First-principles data

HSEsol run on W2Sn2Te5S3 [P1] (remark: doubtful: it includes the strain energy of another functional's geometry) finished: E_mix (ref. WSnTe4 and WSnS4, both Cm) = -8.884 meV per atom